Calculations on an α-In2Se3-type Al2SSe2 monolayer ordered S-Al-Se-Al-Se upward (polar structure (tetrahedral metal below), homogeneous reversal with the lattice fixed, starting from tetrahedral metal below and octahedral above, s is the all-atom path length) with r²SCAN+rVV10 (remark: not checked against measurements) yield a ΔE(s = 4.66 Å) of 56.8 meV per 5-atom cell.